DFT results

intermetallic La4YMg3 [P4/mmm, no. 123] / r²SCAN / log moment slope with log volume: 2.32 / hydrostatic bulk modulus: 33.1 GPa